| crystal | space group | system | method | remark | result |
|---|---|---|---|---|---|
| GaN | P6₃mc, No. 186 | substitutional Li on the Ga site at a perfect basal ⟨a⟩ screw dislocation, Burgers vector 1/3⟨11-20⟩, line along ⟨11-20⟩, core structure: shuffle set, in the middle of a six-membered ring, one defect per 12.7 Å of line | HSE06 on r2SCAN geometries | the same calculation in r2SCAN missed its lab check in Si | binding energy to the dislocation (positive if they attract, Fermi level 0.16 eV above the valence band) 1.81 eV; binding energy to the dislocation (positive if they attract, Fermi level 2.98 eV above the valence band) 1.01 eV |
| Si | Fd3̄m, No. 227 | interstitial H at the Frank partial of vacancy type, Burgers vector 1/3⟨111⟩, line along ⟨110⟩, fault plane (111), core structure: 5/7 ring, with every atom fourfold, one defect per 15.4 Å of line | r2SCAN meta-GGA | this method missed its lab check | binding energy to the dislocation (positive if they attract, Fermi level at mid-gap, charge 0 at the core and +1 in the bulk) 0.82 eV; binding energy to the dislocation (positive if they attract, charge +1) 0.73 eV; binding energy to the dislocation (positive if they attract, charge 0) 1.04 eV; binding energy to the dislocation (positive if they attract, charge -1) 1.09 eV |
| GaAs | F4̄3m, No. 216 | As-site Se in the core of the 30° As-core Shockley partial, Burgers vector 1/6⟨112⟩, line along ⟨110⟩, glide plane (111), core structure: glide set, with its core atoms paired along the line, one defect per 16.0 Å of line | HSE06 on r2SCAN geometries | the same calculation in r2SCAN missed its lab check in Si; includes the potential of a charged line, which depends on the cell | binding energy to the dislocation (positive if they attract, Fermi level 0.12 eV above the valence band) -0.03 eV; binding energy to the dislocation (positive if they attract, Fermi level 0.93 eV above the valence band) 1.08 eV |
| SiC | P6₃mc, No. 186 | Mg substituting for Si at the 90° Si-core basal Shockley partial, 4H polytype, Burgers vector 1/3⟨1-100⟩, line along ⟨11-20⟩, glide plane (0001), core structure: glide set, with the single-period reconstruction, one defect per 12.3 Å of line | r2SCAN meta-GGA | this method missed its lab check in Si; the clean core has a lower form, which was corrected for | binding energy to the dislocation (positive if they attract, Fermi level at mid-gap, charge 0 at the core and -2 in the bulk) 1.57 eV; binding energy to the dislocation (positive if they attract, charge +1) 3.42 eV; binding energy to the dislocation (positive if they attract, charge 0) 2.87 eV; binding energy to the dislocation (positive if they attract, charge -1) 1.77 eV; binding energy to the dislocation (positive if they attract, charge -2) 1.00 eV |
| InP | F4̄3m, No. 216 | interstitial Li at the core of the 30° Shockley partial dislocation with In core atoms, Burgers vector 1/6⟨112⟩, line along ⟨110⟩, glide plane (111), core structure: glide set, with its core atoms paired along the line, one defect per 16.7 Å of line | HSE06 on r2SCAN geometries | the same calculation in r2SCAN missed its lab check in Si; includes the potential of a charged line, which depends on the cell | binding energy to the dislocation (positive if they attract, charge +1) 0.33 eV |